Calculated properties

Q: What does r2SCAN give for an isolated 0.68 nm thick (110) slab of Ir (space group Fm-3m) (5 ML, T = 300 K, I ∥ [1-10], atomic-sphere projection) (remark: magnetic here, unlike the bulk, perhaps spuriously; functionals differ widely on its moments)?
A: The fraction of the ballistic conductance carried by layer 1 from the top is 22.5 %, the fraction of the ballistic conductance carried by layer 2 from the top is 19.4 % and the fraction of the ballistic conductance carried by layer 3 from the top is 16.3 %.

Q: What does r2SCAN give for a free-standing 1.77 nm thick (001) film of NbAs (space group I41md) (12 atomic layers, unlike faces with the top one Nb-terminated, with 8.3 F atoms/nm² adsorbed in an ordered layer on the top face, 300 K, current along the less conductive in-plane <100> axis, by projection on atomic spheres)?
A: The layer-resolved ballistic conductance fraction (layer 6 from the top, As plane) is 1.5 %, the layer-resolved ballistic conductance fraction (layer 7 from the top, Nb plane) is 9.4 %, the layer-resolved ballistic conductance fraction (layer 8 from the top, As plane) is 1.7 %, the layer-resolved ballistic conductance fraction (layer 9 from the top, Nb plane) is 10.4 %, the layer-resolved ballistic conductance fraction (layer 10 from the top, As plane) is 2.6 % and the layer-resolved ballistic conductance fraction (layer 11 from the top, Nb plane) is 16.2 %.